First-principles data

compound  space group  method  formation enthalpy [eV per atom]
trigonal AuNa$_{2}$ClBr$_{2}$  P3m1  PET-MAD-S 1.6 (machine-learned potential)  -1.25
orthorhombic VWC$_{2}$  Pmm2  GGA-PBE  -0.14